monoclinic CuCo₂Ru (Cm), ε_biax = -3% in the (100) plane
functional: DFT (PBEsol)
magnetization M: 0.8 μB per atom

tetragonal Au₃Sn (I4/mmm)
functional: AM05
remark: doubtful: it includes the strain energy of another functional's geometry
ΔH_f: -0.1 eV/atom

monoclinic Si₄Ge₃Sn (Pm), ε_biax = -1% in the (001) plane
functional: DFT (PBE)
theoretical electronic band gap: 0.0 eV

trigonal Hg₂Cd₄SSe₅ (P3m1)
functional: mBJ
theoretical electronic band gap: 0.9 eV

trigonal GeSi₃C₄ (P3m1), uniaxial [0001] strain of +1.5%, laterally clamped
functional: GFN1-xTB (tight binding)
theoretical electronic band gap: 2.6 eV

orthorhombic Sn₈CuAu (C222)
functional: MACE-MPA-0 (machine-learned potential)
remark: without LO-TO splitting
maximum zone-center phonon frequency (no LO-TO splitting): 130 cm^-1

trigonal Sn₅Si₃ (P3m1), ε_biax = -0.75% in the (0001) plane
functional: DFT (PBEsol)
theoretical electronic band gap: 0.0 eV

tetragonal ZnCd₆S₇ (I4̄m2), ε_biax = -3% in the (110) plane
functional: DFT-LDA
cell volume per atom: 23 Å3/atom